Computed values

Crystal	Symmetry	Case	Method	Remark	Result
tetragonal Sr₄OF₆	P4₂/nmc	-	r2SCAN	without LO-TO splitting	highest-frequency Γ mode without LO–TO splitting 420 cm⁻¹
rhombohedral Ag₈SF₆	R3̄	p-type carriers	HSE06 with spin–orbit coupling	-	peak relaxation-time-normalized power factor at room temperature 20 ×10¹⁰ W/(m K² s); peak relaxation-time-normalized power factor at 600 K 29 ×10¹⁰ W/(m K² s); peak relaxation-time-normalized power factor at 900 K 30 ×10¹⁰ W/(m K² s)
KCaBe2(BO3)2F	P-31c	at 600 K	r2SCAN	-	κ_ph 2.8 W/(m·K); isotopically pure lattice thermal conductivity 2.8 W/(m·K); κ_L at 100 nm grain size 2.6 W/(m·K); lattice thermal diffusivity 0.85 mm²/s; C_V per unit volume 3.25 MJ/(m³ K); specific-heat-weighted anharmonic phonon linewidth in percent of frequency 5.1
monoclinic Fe₂SrO₄	P2₁/c	-	r²SCAN+U and HSE06	-	static dielectric constant 12